Calculations on TiSiO₄ (titanium orthosilicate) [F-43m] with DFT (PBEsol) yield an average high-frequency dielectric constant of 2.598, a directionally averaged long-wavelength refractive index of 1.612 and a Δn (n_e − n_o) of 0.000.

Calculations on MgGeTi₂O₆ [R3] with DFT (PBE) yield an average high-frequency dielectric constant of 6.939 and a directionally averaged long-wavelength refractive index of 2.634.

Calculations on ZrTiO₄ (zirconium titanate) [Pmc2₁] with DFT (PBEsol) yield an average high-frequency dielectric constant of 3.821 and a directionally averaged long-wavelength refractive index of 1.955. As measured, ZrTiO4 (Pbcn) has a refractive index of 2.2 (film, at 500 nm).

With DFT (PBEsol), we obtain for cubic perovskite strontium titanium oxide an average high-frequency dielectric constant of 6.353, a directionally averaged long-wavelength refractive index of 2.521 and a Δn (n_e − n_o) of 0.000. In the lab, it shows an electronic permittivity of 6.1 (from refractive index squared) and a refractive index of 2.38 (cubic perovskite, at 633 nm, 298 K). In the lab, SrTiO3 (phase not stated) shows a size of the birefringence of 0.001 (single crystal, 99% 18O-substituted, ferroelectric, approximate low-temperature maximum, zero field, rotating analyzer).

With DFT (PBE), we obtain for Sc₃InN₄ [C2/m] an average high-frequency dielectric constant of 9.675 and a directionally averaged long-wavelength refractive index of 3.111.

Calculations on LuScY₂O₆ [Cm] with r2SCAN meta-GGA yield an average high-frequency dielectric constant of 3.937 and a directionally averaged long-wavelength refractive index of 1.984.

With DFT (PBEsol), we obtain for AlGaB2As4 [P-42m] (remark: doubtful) an average high-frequency dielectric constant of 12.70 and a directionally averaged long-wavelength refractive index of 3.563.

With DFT (PBEsol), we obtain for InGa₃Al₂P₆ [C2] an average high-frequency dielectric constant of 9.934 and a directionally averaged long-wavelength refractive index of 3.152.

Calculations on Cs2AgInCl6 double perovskite [Fm-3m] with DFT (PBEsol) (remark: doubtful) yield an average high-frequency dielectric constant of 3.993 and a directionally averaged long-wavelength refractive index of 1.998.

With DFT (PBEsol), we obtain for BaSrZrTiO₆ [F-43m] an average high-frequency dielectric constant of 5.519, a directionally averaged long-wavelength refractive index of 2.349 and a Δn (n_e − n_o) of 0.000.

With DFT (PBEsol), we obtain for AlB₃P₄ [P-43m] (remark: doubtful) an average high-frequency dielectric constant of 10.07 and a directionally averaged long-wavelength refractive index of 3.173.

Calculations on Sr2HfTiO6 [Fm-3m] with DFT (PBEsol) yield an average high-frequency dielectric constant of 5.225, a directionally averaged long-wavelength refractive index of 2.286 and a Δn (n_e − n_o) of 0.000.

With DFT (PBE), we obtain for tetragonal LaOCl [P4/nmm] an average high-frequency dielectric constant of 4.296, a directionally averaged long-wavelength refractive index of 2.073 and a Δn (n_e − n_o) of -0.062.

Calculations on orthorhombic calcium chloride [Pnnm] with DFT (PBEsol) (remark: doubtful: the cells may differ in a second way, such as a distortion that only some of them made, so their differences needn't come from the stated change) yield an average high-frequency dielectric constant of 2.855.

Calculations on MgCdZnO₃ [Cm] with r2SCAN meta-GGA yield an average high-frequency dielectric constant of 4.043 and a directionally averaged long-wavelength refractive index of 2.011.

Calculations on B4Sb3P [P-43m] with DFT (PBEsol) (remark: doubtful) yield an average high-frequency dielectric constant of 11.58 and a directionally averaged long-wavelength refractive index of 3.404.